When the band of the O-C stretch of CH2 bonded to C and O (the highest in wavenumber of 3 such; one mode per cell) at the reacting site after the step O-H* + Hf(OEt)4 → O-Hf(OEt)3* + EtOH on alpha-cristobalite SiO2 (101) surface carrying 4.9 × 10¹⁴ single silanols/cm² (1.6 nm² cell) is calculated with r2SCAN+rVV10 (remark: the product may have lower forms), the mean length of the stretching bonds is 1.409 Å, the Cartesian force constant between the bond's two atoms (along the bond) is 20.0 eV/Å² and the share of the named motion in the band is 46 %.
When the band of the symmetric N-H stretch of NH2 bonded to Si (one mode per cell) at the reacting site before the step N-H* + N-Hf(NH2)3* → (N)2Hf(NH2)2* + NH3 (earlier: HfCl4 binds at N-H and loses Cl as HCl, then NH3 replaces the grafted group's Cl with NH2, releasing HCl (three times)) on β-Si3N4(0001) with 6.0 NH2/nm² and 6.0 NH/nm² (1.5 nm² cell) is calculated with r2SCAN+rVV10, the mean length of the stretching bonds is 1.014 Å and the Cartesian force constant between the bond's two atoms (along the bond) is 41.0 eV/Å².
When the band of the Hf-O stretch of OH bonded to two Hf (mixed with the bend of OH bonded to two Hf; the higher in wavenumber of 2 such; one mode per cell) at the reacting site before the step O-H* + O-HfCl3* → (O)2HfCl2* + HCl (earlier: HfCl4 binds at O-H and loses Cl as HCl) on hydroxylated monoclinic HfO2(-111), with 2.3 terminal OH and 2.3 bridging OH per nm² (1.3 nm² cell) is calculated with DFT (PBEsol), the mean length of the stretching bonds is 2.046 Å.